DFT results

Q: What does r2SCAN shifted to the HSE06 gap give for monoclinic CaO$_{8}$TeV$_{2}$ [C2/m]?
A: The energy at which direct absorption first reaches 1 per micrometre is 2.94 eV, the calculated absorption threshold measured from the band-gap energy is 0.30 eV, the energy at which direct absorption first reaches 10 per micrometre is 3.08 eV, the direct absorption coefficient at 589 nm is 0.00 per μm and the maximum theoretical PV efficiency for a 0.5-micrometer-thick absorber (direct absorption only) is 4.6 %.

Task: estimate the r2SCAN result for monoclinic RuScZr$_{4}$ [C2/m].
Answer: shear modulus 49.9 GPa, Young's modulus (Y) 129 GPa, transverse contraction ratio 0.29, crystal density 6.68 g cm⁻³, K 101 GPa and A$_{U}$ 0.29

Q: What does HSE06 give for monoclinic F$_{5}$MgTi [C2/c]?
A: The calculated band gap is 3.56 eV.

Q: What does r2SCAN give for cubic Cr$_{4}$InS$_{8}$ [F$\bar{4}$3m]?
A: The density of states at the Fermi level is 0.76 per eV per atom.

Q: What does r2SCAN give for tetragonal B$_{2}$C$_{2}$La [P4/mbm]?
A: The ⟨q$_{Bader}$⟩(La) is 1.68 e, the ⟨q$_{Bader}$⟩(B) is 1.71 e and the ⟨q$_{Bader}$⟩(C) is -2.55 e.

Task: estimate the r2SCAN result for orthorhombic RhY$_{3}$Zn [Fmmm].
Answer: C$_{abs}$/V of a small sphere in water (400–700 nm) 20 μm²/μm³ and C$_{abs}$/V of a small sphere in water (700–1350 nm) 5.3 μm²/μm³

Q: What does r2SCAN give for tetragonal AsPRu$_{2}$Sr [I4mm]?
A: The Sr 4d partial density of states at the Fermi level per eV per Sr atom is 0.14, the Ru 4d partial density of states at the Fermi level per eV per Ru atom is 0.45, the As 4s partial density of states at the Fermi level per eV per As atom is 0.027, the As 4p partial density of states at the Fermi level per eV per As atom is 0.21 and the P 3p partial density of states at the Fermi level per eV per P atom is 0.20.

Q: What does r2SCAN give for orthorhombic NpO$_{8}$PuY$_{2}$ [Pmmm]?
A: The average electron effective mass is 3.50 m_e.

Q: What does r2SCAN give for pyrochlore O$_{7}$Y$_{2}$Zr$_{2}$?
A: The bulk modulus is 177 GPa.

Task: estimate the r2SCAN result for tetragonal Co$_{2}$IrNb$_{2}$ [P4/mbm].
Answer: imaginary part of the interband dielectric function at 0.5 eV 39, imaginary part of the interband dielectric function at 0.75 eV 39, imaginary part of the interband dielectric function at 1 eV 37, imaginary part of the interband dielectric function at 1.25 eV 40, imaginary part of the interband dielectric function at 1.5 eV 41 and imaginary part of the interband dielectric function at 2 eV 28

Task: estimate the r2SCAN+rVV10 result for C14H14O6 [P-1].
Answer: effective electron mass at 14° to the a* axis 16 m_e

Task: estimate the r2SCAN+U result for rhombohedral NiO$_{12}$P$_{3}$SrTi [R3].
Answer: μ$_{0M}$ 0.052 T

Task: estimate the r2SCAN result for Sc6HfS8 [Fm-3m].
Answer: C$_{abs}$/V of a small sphere in water (400–700 nm) 36 μm²/μm³ and C$_{abs}$/V of a small sphere in water (700–1350 nm) 11 μm²/μm³

Task: estimate the r2SCAN+SOC result for orthorhombic ordered SnSe$_{1.5}$S$_{0.5}$ [Pmn2$_{1}$].
Answer: spin-orbit-induced spin splitting in the valence band 8 meV, conduction-band spin splitting Δ$_{c}$ 0.00 meV and SOC-induced spin-splitting parameter α (conduction band) 0.08 eV Å

Q: What does HSE06 give for monoclinic BiSeTe [C2/m]?
A: The calculated band gap is 0.68 eV.

Q: What does r2SCAN+rVV10 give for C6H15NO2 [P-1]?
A: The m$_{e}$* at 26° from [1$\bar{1}$$\bar{1}$] is 1.1 m_e, the m$_{e}$* at 5° from [111] is 1.8 m_e and the m$_{e}$* at 16° from [01$\bar{1}$] is 11 m_e.